Formula	Symmetry	Case	Method	rms displacement u_rms of atoms from their lattice sites [Å]	Maximum principal strain relative to the perfect crystal at equal volume, in any cell, ±2 percentage points [%]
ruthenium aluminide	Pm3̄m	randomly distributed Si_Al substitutional defects, 24% of Al sites, equivalent to 11.8 per 100 total lattice sites	PBEsol	0.05	0.2
tantalum	Im3̄m	randomly distributed W_Ta substitutional defects, 6.0 defects per 100 lattice sites	PBEsol	0.03	0.3
ditantalum nitride	P3̄m1	randomly distributed Cu_Ta substitutional defects, 18% of Ta sites, equivalent to 12.1 per 100 total lattice sites	PBEsol	0.18	2.5
molybdenum	Im3̄m	randomly distributed Nb_Mo substitutional defects, 25.0 defects per 100 lattice sites	PBEsol	0.04	0.1